First-principles data

Within DFT (LDA), LaZnCd (P63/mmc) is found to have a polycrystalline shear wave velocity of 1.871 km s⁻¹ and a Debye temperature from elastic constants of 218.5 K.

Within DFT-r2SCAN, I5In4Rb (I4/m) (+0.75% (001) biaxial strain) is found to have a volume of 45 A^3/atom.